First-principles data

Task: estimate the SCAN result for NaAlTe2 [I4/mcm].
Answer: m<sub>e</sub>* 0.31 mₑ

Q: What does GLLB-SC give for Ga<sub>4</sub>Al<sub>2</sub>P<sub>3</sub>Sb<sub>3</sub> [#115] (+1.2% strain applied along the [110] axis)?
A: The m<sub>e</sub>* is 0.09 mₑ.